Simulation summary

PBEsol run on Ti2Nb4Ni9 (P-1) finished: density of states within about 0.4 eV of the Fermi level = 0.962 states/eV per atom, shear modulus (Hill average) = 55.94 GPa, Young's modulus (Hill average) = 153.5 GPa, energy relative to the Cm order = 0.551 meV/atom, Poisson's ratio (Hill average) = 0.372, longitudinal speed of sound in a polycrystal = 5.668 km/s
PBEsol run on CuCa2PbSi2O8 (P-3m1, no. 164), on the lattice of BaCa2CuSi2O8 finished: density of states within about 0.4 eV of the Fermi level = 0.183 states/eV per atom, spin polarisation near the Fermi level = -95.71 %, largest spin moment on one atom = 0.687 μB
HSE06 run on In8Rh4Ni2SrBa (P2/m, no. 10), on the lattice of BaSrIr2Rh4In8 finished: density of states within about 0.4 eV of the Fermi level = 0.429 states/eV per atom
rev-vdW-DF2 run on W2VSnS8 (Imm2) finished: density of states within about 0.4 eV of the Fermi level = 0.282 states/eV per atom, spin polarisation near the Fermi level = 18.43 %, largest spin moment on one atom = 0.960 μB
PBEsol run on Al3Ni2Cr (P4/mmm, no. 123), +2% biaxial strain in the (001) plane (remark: not the ground state) finished: density of states within about 0.4 eV of the Fermi level = 0.590 states/eV per atom, largest spin moment on one atom = 1.994 μB, energy relative to the unstrained cell = 2.073 meV/atom, mean in-plane stress, positive in tension = 1.590 GPa
PBEsol+D3(BJ) run on C26H12Cl4GaTe14 (P21/m, no. 11) (remark: doubtful: the average over energy may be far from the value at the Fermi level itself, and can even change the other way) finished: density of states within about 0.4 eV of the Fermi level = 0.062 states/eV per atom
HISS run on Sn2InAu8 (C2/m, no. 12) finished: density of states within about 0.4 eV of the Fermi level = 0.255 states/eV per atom
PBEsol run on NiMnSrSi2 (C2, no. 5), on the lattice of SrMnNiGe2 finished: density of states within about 0.4 eV of the Fermi level = 0.665 states/eV per atom, spin polarisation near the Fermi level = -14.17 %, largest spin moment on one atom = 1.772 μB
AM05 run on SbAl4BAs6 (P3m1, no. 156) finished: density of states within about 0.4 eV of the Fermi level = 0.331 states/eV per atom
r2SCAN run on Cd7Pd3 (Im-3m, no. 229) (remark: doubtful) finished: density of states within about 0.4 eV of the Fermi level = 0.392 states/eV per atom
HSE06 run on Zr2CrHf2Mn (Cmcm) (remark: doubtful: it relaxed to a cell whose proportions differ from the given one's by over 8%) finished: density of states within about 0.4 eV of the Fermi level = 0.712 states/eV per atom
PBEsol run on Pt7Mo6 (R-3m, no. 166), on the lattice of Ta6Pt7 finished: density of states within about 0.4 eV of the Fermi level = 0.948 states/eV per atom
HSE06 run on Mn6Mo2CrSi3 (C2/m, no. 12) finished: density of states within about 0.4 eV of the Fermi level = 0.223 states/eV per atom
HSE06 run on Hf2CuCeN4 (Cmcm, no. 63), +0.8% biaxial strain in the (001) plane finished: density of states within about 0.4 eV of the Fermi level = 0.102 states/eV per atom, spin polarisation near the Fermi level = 52.61 %, largest spin moment on one atom = 0.778 μB
MS1 run on Fe13Ge3 (Pm-3m, no. 221) finished: density of states within about 0.4 eV of the Fermi level = 0.804 states/eV per atom, spin polarisation near the Fermi level = -20.93 %, largest spin moment on one atom = 2.463 μB
r2SCAN run on Ta3Ge (I-4, no. 82), +3% biaxial strain in the (001) plane, other dimensions held finished: density of states within about 0.4 eV of the Fermi level = 0.609 states/eV per atom, energy relative to the unstrained cell = 43.81 meV/atom, mean in-plane stress, positive in tension = 12.79 GPa
PBEsol run on Ti6ZrC2N5 (Cm, no. 8), -2% uniaxial strain along [010] finished: density of states within about 0.4 eV of the Fermi level = 0.334 states/eV per atom, energy relative to the unstrained cell = 7.598 meV/atom, uniaxial stress, positive in tension = -12.89 GPa
PBEsol run on Al2Mn2La2C (C2/m, no. 12), spins alternating (010) planes finished: density of states within about 0.4 eV of the Fermi level = 0.956 states/eV per atom, largest spin moment on one atom = 1.664 μB, energy relative to the ferromagnetic start = 23.60 meV per Mn atom
GAM run on Al9Cu2 (P21/c, no. 14), +2.25% shear strain between [010] and [100] finished: density of states within about 0.4 eV of the Fermi level = 0.347 states/eV per atom
LDA+U run on Sn2FeBa3O9 (P-3m1, no. 164), at 5 GPa finished: density of states within about 0.4 eV of the Fermi level = 0.273 states/eV per atom, spin polarisation near the Fermi level = 33.48 %, largest spin moment on one atom = 3.785 μB
SOGGA run on Cu2Cd4S5O (C2/m, no. 12), on the lattice of Ca4Cu2S5O finished: density of states within about 0.4 eV of the Fermi level = 0.232 states/eV per atom
PBEsol run on Co12Pt3Fe (P4/mmm, no. 123) finished: density of states within about 0.4 eV of the Fermi level = 1.197 states/eV per atom, spin polarisation near the Fermi level = -53.54 %, largest spin moment on one atom = 2.535 μB
r²SCAN-L run on LaFe4Al8 (I4/mmm), no spin finished: density of states within about 0.4 eV of the Fermi level = 0.985 states/eV per atom
r2SCAN run on MnCo8Pt2Pd (Amm2) finished: density of states within about 0.4 eV of the Fermi level = 0.774 states/eV per atom, spin polarisation near the Fermi level = -65.25 %, largest spin moment on one atom = 3.803 μB